Computed values

According to PBEsol + non-self-consistent spin-orbit coupling on rescaled r2SCAN geometries, a free-standing 1.03 nm diameter [100] nanowire of ZrN (Fm-3m) (32 atoms per repeat, as Zr16N16, 300 K, current along the wire) (remark: not checked against measurements) has a ballistic conductance of 10.4 G₀, a ballistic conductance per cross-sectional area of 0.977 ×10¹⁵ S/m², a ratio to the bulk's ballistic conductance per area of 0.928 and a ratio to the bulk's conductivity (at the same constant relaxation time) of 0.553. According to PBEsol on rescaled r2SCAN geometries, an isolated [110] nanowire with a diameter of 1.94 nm, made of cubic NiAl (#221) (periodic Al₅₁Ni₅₁ cell of 102 atoms, current parallel to the wire, at 300 K) (remark: not checked against measurements) has a ballistic conductance of 22.3 G₀, a ballistic conductance per cross-sectional area of 0.585 ×10¹⁵ S/m², a ratio to the bulk's ballistic conductance per area of 0.567 and a ratio to the bulk's conductivity (at the same constant relaxation time) of 0.329. According to RPBE on rescaled r2SCAN geometries, a free-standing 0.66 nm diameter [2-1-10] nanowire of Ni2Al3 (P-3m1) (10 atoms per repeat, as Al6Ni4, 300 K, current along the wire) (remark: not checked against measurements) has a ballistic conductance (Fermi level shifted by -0.2 eV) of 4.41 G₀, a ballistic conductance (Fermi level shifted by -0.1 eV) of 4.96 G₀, a ballistic conductance (Fermi level shifted by +0.1 eV) of 3.78 G₀ and a ballistic conductance (Fermi level shifted by +0.2 eV) of 0.916 G₀. According to RPBE on rescaled r2SCAN geometries, a free-standing 1.34 nm diameter [100] nanowire of Os2Al3 (I4/mmm) (32 atoms per repeat, as Al19Os13, 300 K, current along the wire) (remark: not checked against measurements; functionals differ widely on its moments; its moments gain little, and may vanish with more k-points) has a ballistic conductance (Fermi level shifted by -0.2 eV) of 12.2 G₀, a ballistic conductance (Fermi level shifted by -0.1 eV) of 12.0 G₀, a ballistic conductance (Fermi level shifted by +0.1 eV) of 11.8 G₀ and a ballistic conductance (Fermi level shifted by +0.2 eV) of 12.8 G₀. According to PBEsol on rescaled r2SCAN geometries, a free-standing 0.47 nm diameter [100] nanowire of Ni2Si (Pnma) (8 atoms per repeat, as Ni5Si3, 300 K, current along the wire) (remark: not checked against measurements; functionals differ widely on its moments) has a ballistic conductance of 1.43 G₀, a ballistic conductance per cross-sectional area of 0.643 ×10¹⁵ S/m², a ratio to the bulk's ballistic conductance per area of 0.938, a ratio to the bulk's conductivity (at the same constant relaxation time) of 0.591 and a share of the ballistic conductance in the majority spin channel of 57 %. According to PBEsol on rescaled r2SCAN geometries, an isolated [110] nanowire with a diameter of 1.58 nm, made of cubic TiN (#225) (periodic Ti₃₁N₃₁ cell of 62 atoms, current parallel to the wire, at 300 K) (remark: not checked against measurements) has a ballistic conductance of 9.72 G₀, a ballistic conductance per cross-sectional area of 0.388 ×10¹⁵ S/m², a ratio to the bulk's ballistic conductance per area of 0.306, a ratio to the bulk's conductivity (at the same constant relaxation time) of 0.136 and a share of the ballistic conductance in the majority spin channel of 49 %. At the PBEsol on rescaled r2SCAN geometries level, an isolated [101̄0] nanowire with a diameter of 1.03 nm, made of trigonal Pt₂Al₃ (#164) (periodic Al₂₂Pt₁₆ cell of 38 atoms, current parallel to the wire, at 300 K) (remark: not checked against measurements) shows a ballistic conductance of 4.67 G₀, a ballistic conductance per cross-sectional area of 0.437 ×10¹⁵ S/m², a ratio to the bulk's ballistic conductance per area of 0.899 and a ratio to the bulk's conductivity (at the same constant relaxation time) of 0.455. According to RPBE on rescaled r2SCAN geometries, an isolated [21̄1̄0] nanowire with a diameter of 0.74 nm, made of trigonal Cu₂Al₃ (#164) (periodic Al₇Cu₅ cell of 12 atoms, current parallel to the wire, at 300 K) (remark: not checked against measurements; partly reconstructed from the ideal cut) has a ballistic conductance (Fermi level shifted by -0.2 eV) of 4.24 G₀, a ballistic conductance (Fermi level shifted by -0.1 eV) of 4.06 G₀, a ballistic conductance (Fermi level shifted by +0.1 eV) of 5.92 G₀ and a ballistic conductance (Fermi level shifted by +0.2 eV) of 5.46 G₀. At the r²SCAN level, an isolated [21̄1̄0] nanowire with a diameter of 0.83 nm, made of hexagonal TaSi₂ (#180) (periodic Ta₆Si₁₂ cell of 18 atoms, current parallel to the wire, at 300 K) (remark: not checked against measurements; partly reconstructed from the ideal cut) shows a ballistic conductance (Fermi level shifted by -0.2 eV) of 3.48 G₀, a ballistic conductance (Fermi level shifted by -0.1 eV) of 4.71 G₀, a ballistic conductance (Fermi level shifted by +0.1 eV) of 2.23 G₀ and a ballistic conductance (Fermi level shifted by +0.2 eV) of 2.80 G₀. At the r²SCAN level, a free-standing 1.02 nm diameter [10-10] nanowire of Ti (P63/mmc) (24 atoms per repeat, 300 K, current along the wire) (remark: not checked against measurements; magnetic here, unlike the bulk, perhaps spuriously; a lower magnetic state may have been missed) shows a ballistic conductance (Fermi level shifted by -0.2 eV) of 4.82 G₀, a ballistic conductance (Fermi level shifted by -0.1 eV) of 3.37 G₀, a ballistic conductance (Fermi level shifted by +0.1 eV) of 2.35 G₀ and a ballistic conductance (Fermi level shifted by +0.2 eV) of 2.28 G₀. According to PBEsol on rescaled r2SCAN geometries, an isolated [100] nanowire with a diameter of 0.61 nm, made of orthorhombic RhSi (#62) (periodic Rh₆Si₆ cell of 12 atoms, current parallel to the wire, at 300 K) (remark: not checked against measurements; functionals differ widely on its moments) has a ballistic conductance of 2.47 G₀, a ballistic conductance per cross-sectional area of 0.653 ×10¹⁵ S/m², a ratio to the bulk's ballistic conductance per area of 5.47 and a ratio to the bulk's conductivity (at the same constant relaxation time) of 11.8. At the r²SCAN level, an isolated [100] nanowire with a diameter of 0.62 nm, made of cubic HfN (#225) (periodic Hf₆N₆ cell of 12 atoms, current parallel to the wire, at 300 K) (remark: not checked against measurements) shows a ballistic conductance of 4.98 G₀, a ballistic conductance per cross-sectional area of 1.27 ×10¹⁵ S/m², a ratio to the bulk's ballistic conductance per area of 1.18 and a ratio to the bulk's conductivity (at the same constant relaxation time) of 0.835.